RPBE on rescaled r²SCAN geometries gives a freestanding (110) thin film (t = 1.09 nm) of Ir (Fm3̄m) (8 atomic planes, ordered array of 9.5 H adatoms per nm² on the upper surface, at 300 K, current flow in the [001] direction) (remark: not checked against measurements; for the clean film: a lower magnetic state may have been missed; for the clean film: functionals differ widely on its moments) a ratio to the clean film's ballistic conductance (along the same crystal direction) of 0.756. r2SCAN gives a freestanding (001) thin film (t = 0.84 nm) of NiSi (Pnma) (12 atomic planes, both sides ending in Si 0.59 Å above the adjacent Ni plane as cut, ordered Cl overlayer adsorbed on the upper side at 5.9 atoms nm⁻², current in the [100] direction at 300 K) (remark: not checked against measurements; for the clean film: a slightly lower magnetic state may exist) a ratio to the clean film's ballistic conductance (along the same crystal direction) of 0.822. PBEsol on rescaled r²SCAN geometries gives a freestanding (0001) thin film (t = 0.72 nm) of TaN (P6̄m2) (5 atomic planes, Ta termination on each side, ordered Cl adsorption on the top surface at 6.7 atoms nm⁻², [11̄00] transport at 300 K) (remark: not checked against measurements; a slightly lower magnetic state may exist; the adsorbed atoms are so close that they probably repel and overlap; for the clean film: functionals differ widely on its moments) a ratio to the clean film's ballistic conductance (along the same crystal direction) of 0.557. r2SCAN gives a freestanding (111) thin film (t = 0.71 nm) of Al₃Sc (Pm3̄m) (3 atomic planes, ordered array of 3.5 F adatoms per nm² on the upper surface, at 300 K, current flow in the [12̄1] direction) (remark: not checked against measurements; for the clean film: very sensitive to the Fermi level) a ratio to the clean film's ballistic conductance (along the same crystal direction) of 0.870. PBEsol on rescaled r²SCAN geometries predicts that a freestanding (100) thin film (t = 1.1 nm) of Mo (Im3̄m) (7 atomic planes, ordered array of 10.1 Cl adatoms per nm² on the upper surface, at 300 K, current flow in the [011] direction) (remark: not checked against measurements; the adsorbed atoms are so close that they probably repel and overlap; for the clean film: functionals differ widely on its moments) has a ratio to the clean film's ballistic conductance (along the same crystal direction) of 0.786. RPBE on rescaled r²SCAN geometries gives a freestanding (100) thin film (t = 0.72 nm) of NiAl (Pm3̄m) (5 atomic planes, Al termination on each side, ordered F adsorption on the top surface at 6.1 atoms nm⁻², [011] transport at 300 K) (remark: not checked against measurements; for the clean film: a slightly lower magnetic state may exist) a ratio to the clean film's ballistic conductance (along the same crystal direction) of 0.664. r2SCAN gives a freestanding (001) thin film (t = 0.78 nm) of MoSi₂ (I4/mmm) (6 atomic planes, both sides ending in Si 1.29 Å above the adjacent Mo plane as cut, ordered F overlayer adsorbed on the upper side at 9.7 atoms nm⁻², current in the [010] direction at 300 K) (remark: not checked against measurements; for the clean film: very sensitive to the Fermi level) a ratio to the clean film's ballistic conductance (along the same crystal direction) of 1.58. RPBE on rescaled r²SCAN geometries gives a freestanding (110) thin film (t = 1.9 nm) of RuAl (Pm3̄m) (9 atomic planes, ordered array of 7.9 N adatoms per nm² on the upper surface, at 300 K, current flow in the [001] direction) (remark: not checked against measurements; for the clean film: functionals differ widely on its moments) a ratio to the clean film's ballistic conductance (along the same crystal direction) of 0.871.